First-principles data

Within PET-MAD-S 1.6 (machine-learned potential), the Hf_Nb defect (15-fold site) in Sn2AlNb5 (C2/c) (1 out of 20) (remark: doubtful) is found to have a ΔE_sub of -0.36 eV.

The Ni_Ir defect in Al2IrLa (R3m) (1 out of 16) was studied in HSE06 hybrid DFT, where its ΔE_sub equals 1.31 eV.

La substituting for Ba in BaCuAs (P213) (1 in 16) was studied in MACE-MPA-0 (machine-learned potential), where its ΔE_sub equals 0.03 eV.

Within MACE-MPA-0 (machine-learned potential), the S_O defect (site 1 of 9) in TiO (Pm) (1 out of 18) is found to have a ΔE_sub of 3.82 eV.